First-principles data

We ran r2SCAN on tetragonal ZrTiCo2Cu2In2 [No. 115] (ε_biax = +0.8% in the (110) plane) and found that its electronic density of states near the Fermi level (within about 0.2 eV) is 0.880 states/eV per atom, its strain energy is 1.045 meV atom⁻¹ and its mean biaxial stress (tension positive) is 1.371 GPa.
We ran PBEsol on orthorhombic BePbPAs [No. 24] and found that its electronic density of states near the Fermi level (within about 0.2 eV) is 0.049 states/eV per atom, its modulus of rigidity (Hill average) is 38.16 GPa, its Hill-averaged Young's modulus is 95.72 GPa, its Poisson's ratio (Hill) is 0.254, its polycrystalline longitudinal sound velocity is 4.336 km/s and its polycrystalline shear wave velocity is 2.489 km/s.